First-principles data

GW (G₀W₀@r2SCAN) gives MgWF6 [R-3] a quasiparticle renormalization factor Z at the VBM of 0.73 and a quasiparticle residue at the bottom of the conduction band of 0.71.